Calculated properties

Ti2TaC (P63/mmc)
functional: HSE06
remark: doubtful: the cell is unstable against strain in DFT
c44: 31.58 GPa
Poisson's ratio (Voigt–Reuss–Hill average): 0.347
longitudinal sound velocity v_l (polycrystalline): 5.622 km s⁻¹
shear sound speed (polycrystalline): 2.718 km s⁻¹
θ_D from elastic constants: 375.7 K

Ba2RuZnN (P4/mmm)
functional: SevenNet-0 (machine-learned potential)
c44: 10.41 GPa
Poisson's ratio (Voigt–Reuss–Hill average): 0.331
longitudinal sound velocity v_l (polycrystalline): 3.555 km s⁻¹
shear sound speed (polycrystalline): 1.787 km s⁻¹
θ_D from elastic constants: 197.0 K

MgPd4Au4 (I4/mmm)
functional: EAM (force field)
c44: 52.32 GPa
Poisson's ratio (Voigt–Reuss–Hill average): 0.399
longitudinal sound velocity v_l (polycrystalline): 3.740 km s⁻¹
shear sound speed (polycrystalline): 1.532 km s⁻¹
θ_D from elastic constants: 203.6 K

Ir7Mn2 (P-31m)
functional: PET-OMat-S (machine-learned potential)
remark: not the ground state
c44: 150.3 GPa
Poisson's ratio (Voigt–Reuss–Hill average): 0.205
longitudinal sound velocity v_l (polycrystalline): 4.894 km s⁻¹
shear sound speed (polycrystalline): 2.981 km s⁻¹
θ_D from elastic constants: 405.6 K

InGaSe2 (P4/mmm)
functional: PET-OMat-S (machine-learned potential)
c44: 23.04 GPa
Poisson's ratio (Voigt–Reuss–Hill average): 0.356
longitudinal sound velocity v_l (polycrystalline): 3.571 km s⁻¹
shear sound speed (polycrystalline): 1.690 km s⁻¹
θ_D from elastic constants: 196.5 K

TaW2Re4 (I4mm)
functional: PET-MAD-S 1.6 (machine-learned potential)
c44: 115.9 GPa
Poisson's ratio (Voigt–Reuss–Hill average): 0.336
longitudinal sound velocity v_l (polycrystalline): 4.253 km s⁻¹
shear sound speed (polycrystalline): 2.112 km s⁻¹
θ_D from elastic constants: 283.4 K

HfV2N (P4/nmm)
functional: GGA-PBEsol
remark: doubtful: the cell is unstable against strain in DFT
c44: 30.08 GPa
Poisson's ratio (Voigt–Reuss–Hill average): 0.355
longitudinal sound velocity v_l (polycrystalline): 5.768 km s⁻¹
shear sound speed (polycrystalline): 2.732 km s⁻¹
θ_D from elastic constants: 394.3 K

Pd3Cd (Pm-3m)
functional: r²SCAN
c44: 62.51 GPa
Poisson's ratio (Voigt–Reuss–Hill average): 0.389
longitudinal sound velocity v_l (polycrystalline): 4.250 km s⁻¹
shear sound speed (polycrystalline): 1.809 km s⁻¹
θ_D from elastic constants: 241.8 K